Computed values

| compound | symmetry | system | functional | compression modulus [GPa] |
|---|---|---|---|---|
| ordered Ga₀.₅Al₀.₅P₀.₅Sb₀.₅ | P-4m2 | - | r²SCAN | 69 |
| Hg₆S₅Se | P31m | - | Stillinger-Weber (force field) | 65 |
| Mn₃Co₃Ni₂ | Immm | - | PBEsol | 201 |
| Hf₃Pt | Pm-3n | with the lattice vectors of Ti₃Pt | SevenNet-l3i5 (machine-learned potential) | 403 |
| AuScO2 | R-3m | - | PBEsol | 150 |
| TaMo₂ | Fd-3m | - | MACE-MPA-0 (machine-learned potential) | 225 |
| TiZr3S4Se4 | P3m1 | - | r2SCAN+D3(BJ) | 38 |
| Ta₁₁Mo | Cmmm | - | MACE-MPA-0 (machine-learned potential) | 214 |